First-principles data

r²SCAN ΔSCF on r²SCAN+rVV10 geometries gives a Hf atom (bonded to 3 N and 2 C, and to 2 O of the surface) of intact adsorbed HfCp(NMe2)3 on hydroxyl-covered monoclinic HfO2(001) with a bridging OH density of 7.6 × 10¹⁴ cm⁻² (coverage 0.95 per nm²) (remark: its lab check passed, but had no case like this; partly dissociated, with a bond stretched by over 18%; its calibration, in a metal, may not carry over; at best metastable, as a reacted form is lower; less sure for a transition metal in a compound) a core-level Hf 4f7/2 binding energy (from the vacuum level of the adsorbate-free surface, calibrated to one measured line) of 20.70 eV.